Within LDA, MnNi<sub>2</sub>Au (Pmm2) is found to have a near-Fermi-level density of states (DOS, window half-width ≈ 0.2 eV) of 0.991 states/eV per atom, a ⟨v<sub>F</sub>⟩ of 2.296 10⁵ m/s, a spin polarization near the Fermi level of -46.69 % and a maximum local spin moment of 3.588 Bohr magnetons.
BiSbSe3 (R3m) (at 8 GPa) was studied in r2SCAN+D3(BJ), where its near-Fermi-level density of states (DOS, window half-width ≈ 0.2 eV) equals 0.113 states/eV per atom.
NiRhAl2 (P4/mmm) (at 12 GPa) was studied in PBE, where its near-Fermi-level density of states (DOS, window half-width ≈ 0.2 eV) equals 0.392 states/eV per atom.
Within PBEsol, ZrWN<sub>2</sub> (P-6m2) (at 4 GPa) is found to have a near-Fermi-level density of states (DOS, window half-width ≈ 0.2 eV) of 0.278 states/eV per atom and a ⟨v<sub>F</sub>⟩ of 2.802 10⁵ m/s.
Within PBE, ordered Ta<sub>0.5</sub>Nb<sub>0.5</sub>N (Pmmn) (at 2.5 GPa) is found to have a near-Fermi-level density of states (DOS, window half-width ≈ 0.2 eV) of 0.424 states/eV per atom.
MnFe2Ni (Pmmm) was studied in LDA (VWN) (remark: doubtful), where its near-Fermi-level density of states (DOS, window half-width ≈ 0.2 eV) equals 1.083 states/eV per atom, its ⟨v<sub>F</sub>⟩ equals 2.725 10⁵ m/s, its spin polarization near the Fermi level equals -18.00 % and its maximum local spin moment equals 1.937 Bohr magnetons.
ordered TiW<sub>0.5</sub>Mo<sub>0.5</sub>Si<sub>2</sub> (Pmm2) (-1.5% biaxial strain in the (001) plane) was studied in PBE, where its near-Fermi-level density of states (DOS, window half-width ≈ 0.2 eV) equals 0.439 states/eV per atom.
Within r2SCAN, ordered PtGe<sub>0.5</sub>Si<sub>0.5</sub> (Pmn2<sub>1</sub>) is found to have a near-Fermi-level density of states (DOS, window half-width ≈ 0.2 eV) of 0.233 states/eV per atom.
Within r2SCAN, AlMoCo6 (P-6m2) (+1.6% biaxial strain in the (11-20) plane) (remark: doubtful) is found to have a near-Fermi-level density of states (DOS, window half-width ≈ 0.2 eV) of 0.869 states/eV per atom, a spin polarization near the Fermi level of -37.44 % and a maximum local spin moment of 1.371 Bohr magnetons.
ordered Hf<sub>0.5</sub>Zr<sub>0.5</sub>Mo<sub>2</sub> (F-43m) (at 10 GPa) was studied in PBEsol, where its near-Fermi-level density of states (DOS, window half-width ≈ 0.2 eV) equals 0.529 states/eV per atom.
Within LDA, Mn<sub>6</sub>GaBi (P-6m2) is found to have a near-Fermi-level density of states (DOS, window half-width ≈ 0.2 eV) of 1.250 states/eV per atom, a spin polarization near the Fermi level of 60.27 % and a maximum local spin moment of 1.384 Bohr magnetons.
MoCoSi<sub>4</sub> (R-3m) (at 10 GPa) was studied in PBEsol, where its near-Fermi-level density of states (DOS, window half-width ≈ 0.2 eV) equals 0.388 states/eV per atom.
Within PBE, LiPbAlP<sub>2</sub> (Pmmm) is found to have a near-Fermi-level density of states (DOS, window half-width ≈ 0.2 eV) of 0.386 states/eV per atom.
Within LDA+SOC, B2 TiRu (Pm-3m) is found to have a near-Fermi-level density of states (DOS, window half-width ≈ 0.2 eV) of 0.269 states/eV per atom and a ⟨v<sub>F</sub>⟩ of 7.030 10⁵ m/s.
Within PBEsol, PbCdSnTe<sub>4</sub> (R3m) is found to have a near-Fermi-level density of states (DOS, window half-width ≈ 0.2 eV) of 0.555 states/eV per atom.
InGaNSb (P3m1) (+1% biaxial strain in the (0001) plane) was studied in PBEsol, where its near-Fermi-level density of states (DOS, window half-width ≈ 0.2 eV) equals 0.201 states/eV per atom, its elastic strain energy equals 1.638 meV/atom and its average in-plane stress (σ<sub>xx</sub> + σ<sub>yy</sub>)/2 (tensile > 0) equals 1.317 GPa.
Cd<sub>2</sub>OTe (P3m1) was studied in r2SCAN, where its near-Fermi-level density of states (DOS, window half-width ≈ 0.2 eV) equals 0.230 states/eV per atom and its ⟨v<sub>F</sub>⟩ equals 3.556 10⁵ m/s.
Within PBEsol, CuGaTe2 (R-3m) is found to have a near-Fermi-level density of states (DOS, window half-width ≈ 0.2 eV) of 0.576 states/eV per atom and a ⟨v<sub>F</sub>⟩ of 7.448 10⁵ m/s.
CoPdNi<sub>2</sub> (I-4m2) (on the lattice of PtPdNi2) was studied in PBEsol, where its near-Fermi-level density of states (DOS, window half-width ≈ 0.2 eV) equals 1.411 states/eV per atom, its ⟨v<sub>F</sub>⟩ equals 2.415 10⁵ m/s, its spin polarization near the Fermi level equals -77.22 %, its maximum local spin moment equals 1.912 Bohr magnetons, its free-carrier plasma energy averaged over all directions equals 5.730 eV and its ω<sub>p</sub> (basal plane) equals 5.852 eV.
TaW<sub>4</sub>N<sub>5</sub> (R-3m) (at 8 GPa) was studied in PBE, where its near-Fermi-level density of states (DOS, window half-width ≈ 0.2 eV) equals 0.636 states/eV per atom.
Within PBEsol, CV2 (P-3m1) (+0.75% biaxial strain in the (0001) plane) is found to have a near-Fermi-level density of states (DOS, window half-width ≈ 0.2 eV) of 0.555 states/eV per atom, a ⟨v<sub>F</sub>⟩ of 2.169 10⁵ m/s, an elastic strain energy of 2.073 meV/atom and an average in-plane stress (σ<sub>xx</sub> + σ<sub>yy</sub>)/2 (tensile > 0) of 4.032 GPa.
Heusler ScPd<sub>2</sub>In (Fm-3m) was studied in PBE, where its near-Fermi-level density of states (DOS, window half-width ≈ 0.2 eV) equals 0.513 states/eV per atom, its ⟨v<sub>F</sub>⟩ equals 6.373 10⁵ m/s, its G<sub>H</sub> equals 38.39 GPa, its Hill-averaged Young's modulus equals 104.0 GPa, its c<sub>11</sub> equals 144.8 GPa and its c<sub>12</sub> equals 106.1 GPa.
fluorite-type PtIn<sub>2</sub> (-2% biaxial strain in the (001) plane) was studied in PBEsol, where its near-Fermi-level density of states (DOS, window half-width ≈ 0.2 eV) equals 0.376 states/eV per atom, its ⟨v<sub>F</sub>⟩ equals 11.31 10⁵ m/s, its elastic strain energy equals 6.800 meV/atom and its average in-plane stress (σ<sub>xx</sub> + σ<sub>yy</sub>)/2 (tensile > 0) equals -2.537 GPa.
Within PBEsol, Ag<sub>3</sub>As (Pmm2) (-1% biaxial strain in the (001) plane) is found to have a near-Fermi-level density of states (DOS, window half-width ≈ 0.2 eV) of 0.305 states/eV per atom, a ⟨v<sub>F</sub>⟩ of 7.627 10⁵ m/s, an elastic strain energy of 1.320 meV/atom and an average in-plane stress (σ<sub>xx</sub> + σ<sub>yy</sub>)/2 (tensile > 0) of -1.121 GPa.